DFT results

At the r2SCAN molecular dynamics level, one impact of a neutral 5 eV H atom on Si(100)-(2×1) surface with all dimers doubly occupied by Cl (one per dimer atom) (incident along the normal, on a line that passes 1.91 Å from Si 1.2 Å below the top and 0.14 Å from Si 2.5 Å below the top, slab at 0 K, depths below the host's highest atom, negative above it) (remark: one trajectory, not a mean) shows a nearest-neighbor distance of the projectile at t = 40.2 fs of 3.22 angstrom.